compound; symmetry; method; remark; result
HfGa₄Al; P2₁/m; r2SCAN; -; "width of hyperbolic range 0.00 eV; mean interband ε2 from 800 to 2500 nm 61"
YbMnSi₂O₇; C2; r²SCAN+U; -; "plasma frequency 0.32 eV; rms Fermi velocity 0.74 ×10⁵ m/s; resistivity times mean free path 522 ×10⁻¹⁶ Ω m²; lowest plasma frequency 0.10 eV; highest plasma frequency 0.43 eV; resistivity times mean free path along best axis 312 ×10⁻¹⁶ Ω m²"
Mn₃Fe(PO₄)₆; R3; r²SCAN+U; -; site moments (Fe) 3.56 μB
Mg₃WPd₁₂; P4/mmm; r2SCAN; -; formation energy -0.4 eV per atom
Cd₂Mn₃O₈; C2/m; r²SCAN+U; -; "other spins edge below the valence band top 0.34 eV; other spins edge above the conduction band bottom 0.59 eV"
YPtBi; F4̄3m; r²SCAN+rVV10; -; "interband ε2 (0.5 eV) 12; interband ε2 (0.75 eV) 11; interband ε2 (1 eV) 11; interband ε2 (1.25 eV) 11; interband ε2 (1.5 eV) 11; interband ε2 (2 eV) 20"
V₄FeGaC₂; P6̄m2; r2SCAN; -; "site moments (Fe) 2.78 μB; site moments (C) 0.04 μB"
La7In; Fm-3m; r2SCAN; -; "states at the Fermi level per eV per atom of its element (La 5d) 1.01; states at the Fermi level per eV per atom of its element (La 4f) 0.13; states at the Fermi level per eV per atom of its element (In 5s) 0.058; states at the Fermi level per eV per atom of its element (In 5p) 0.76"
Sc2Cu7; R-3m; r2SCAN; -; bulk modulus 128 GPa
ScAu₂Zn₂Ga₂; R3̄m; r2SCAN; -; "quadrupole coupling size (Zn) 9.29 MHz; highest NQR line (Zn) 2.79 MHz; field gradient Vzz (Ga) 12.7 ×10²¹ V/m²; field gradient's asymmetry (Ga) 0.00; quadrupole coupling size (Ga) 52.6 MHz; highest NQR line (Ga) 26.3 MHz"
BaCaRh2N2; P-4m2; r2SCAN; metallic, and in good metals electrons carry most of the heat; "bulk over shear modulus 2.25; longitudinal sound speed 5.26 km/s; transverse sound speed 2.78 km/s; mean sound speed 3.11 km/s; Debye temperature 351 K; minimum lattice thermal conductivity 0.87 W/(m K)"
Rb₅AuH₄; C2/m; r²SCAN+rVV10 shifted to the HSE06 gap; -; "refractive index at long wavelengths 1.78; electronic permittivity 3.17; refractive index at 589 nm 1.88; birefringence at long wavelengths 0.016; birefringence at 589 nm 0.031; Abbe number 9.5"
Ca₂EuI₆; C2/m; r²SCAN+rVV10; -; formation energy -1.8 eV per atom
ScTi₄N₆; Cmcm; r2SCAN; -; volume 10 Å³ per atom
EuCo₂As₂; I4/mmm; r2SCAN; -; "width of hyperbolic range 0.00 eV; mean interband ε2 from 800 to 2500 nm 30"
LiHC₂O₂; P1̄; r2SCAN; -; "elastic constant (C44) 24.9 GPa; elastic constant (C55) 25.9 GPa; elastic constant (C66) 11.8 GPa; elastic constant (C14) 5.2 GPa; elastic constant (C15) 7.8 GPa; elastic constant (C16) -1.1 GPa"
Ra₄LuMn₃O₁₂; R3̄m; r²SCAN+U; -; "mean Bader charge (Ra) 1.65 e; mean Bader charge (Lu) 2.19 e; mean Bader charge (Mn) 1.97 e; mean Bader charge (O) -1.22 e"
Y₃Ir₂In; P4/mmm; r2SCAN; -; "plasma frequency 4.42 eV; rms Fermi velocity 6.31 ×10⁵ m/s; resistivity times mean free path 17.2 ×10⁻¹⁶ Ω m²; lowest plasma frequency 4.34 eV; highest plasma frequency 4.56 eV; resistivity times mean free path along best axis 16.8 ×10⁻¹⁶ Ω m²"
Fe5Pd2Pt5; C2/m; r2SCAN; -; "field gradient Vzz (Pd) 2.79 ×10²¹ V/m²; field gradient's asymmetry (Pd) 0.31; quadrupole coupling size (Pd) 44.5 MHz; highest NQR line (Pd) 13.1 MHz"
C₁₅H₂₀N₂O₂; C2; r²SCAN+rVV10; -; "electrons per atom (filled shells, N 2p) 3.9; band centre from the valence band top (filled shells, N 2p) -5.03 eV"
Na₂SrPbF₆; R3; r2SCAN; -; "hole mass (in the ab plane) 16 m_e; hole mass (along c) 3.8 m_e"
NdCu₂Si₂; I4/mmm; r2SCAN; -; "reflectance (450 nm) 49 %; reflectance (550 nm) 48 %; reflectance (633 nm) 53 %; reflectance (650 nm) 53 %"
Ce2VZnAs2O2; P-4m2; r2SCAN; -; "electrons per atom (filled shells, Ce 5d) 1.5; band centre from the Fermi level (filled shells, Ce 5d) -4.89 eV; electrons per atom (filled shells, Ce 4f) 1.2; band centre from the Fermi level (filled shells, Ce 4f) -0.89 eV; electrons per atom (filled shells, V 3d) 4.0; band centre from the Fermi level (filled shells, V 3d) -1.70 eV"
Ba₂PdIrO₆; C2/m; r2SCAN; -; "electrons per atom (filled shells, O 2p) 4.9; band centre from the valence band top (filled shells, O 2p) -3.71 eV"